Simulation summary

tetragonal RuO2 [P42/mnm], bound B–vacancy pair, with the vacancy on the Ru site,, B next to 3 O | r2SCAN (remark: run without spin, though r2SCAN would give the crystal moments) | nearest B–O separation: 1.38 Å | off-center displacement of B from the vacancy at the nearest ideal Ru site: 1.03 Å